Computed values

At the SevenNet-0 (machine-learned potential) level, SiSe₂ [P3̄m1, no. 164] (remark: doubtful: it includes the strain energy of another functional's geometry) shows a structural energy difference relative to the P21/c form of 102.7 meV/atom.

At the HSE06+D3(BJ) level, AuS [P63/mmc] (remark: doubtful: it includes the strain energy of another functional's geometry) shows a structural energy difference relative to the P21/c form of 398.3 meV/atom.

At the DFT (LDA) level, Cl [Cmce, no. 64] (remark: doubtful: it includes the strain energy of another functional's geometry) shows a structural energy difference relative to the P21/c form of -6.36 meV/atom.